Computed values

[DD-r2SCANH with spin-orbit coupling] GeSeS (C2/c, No. 15): calculated band gap = 3.3 eV
[HSE06 hybrid DFT] ZnBeGe2As4 (Pc, No. 7): calculated band gap = 1.2 eV
[HSE06 hybrid DFT] Ru2ThSi2 (I4/mmm, No. 139): calculated band gap = 0.0 eV
[HSE06 hybrid DFT] BiAsO3 (P21/c, No. 14): calculated band gap = 3.9 eV
[r2SCAN meta-GGA] Ti2MnRh (Fm-3m): calculated band gap = 0.0 eV
[G0W0 with spin-orbit coupling] BiAsTe3 (Fdd2): calculated band gap = 0.4 eV
[r2SCAN meta-GGA] Al3AgAsPS2 (Pmc21, No. 26): calculated band gap = 2.3 eV
[r2SCANh] Bi16AgLu14LaO48 (P1, No. 1), spin polarisation off: calculated band gap = 1.8 eV
[HSE06 hybrid DFT] Mg2ThSi2 (P-3m1, No. 164): calculated band gap = 0.0 eV
[r2SCAN meta-GGA] Nb6Zr20CaN27 (Fm-3m, No. 225): calculated band gap = 0.0 eV
[r2SCAN meta-GGA] Rh2NiTi (P4/mmm, No. 123): calculated band gap = 0.0 eV
[HSE06 hybrid DFT] TaLuPb2O6 (P21/c, No. 14): calculated band gap = 3.9 eV
[HSE06 hybrid DFT] Pd3Se (Cmcm, No. 63): calculated band gap = 0.0 eV
[r2SCAN+rVV10] Li7O2F3 (I4/mmm, No. 139): calculated band gap = 5.2 eV
[PBE0] Ba8Sr7Y9Al8O39N (Pm): calculated band gap = 4.8 eV
[r2SCAN meta-GGA] Ni2ThY2 (Pnnm, No. 58): calculated band gap = 0.0 eV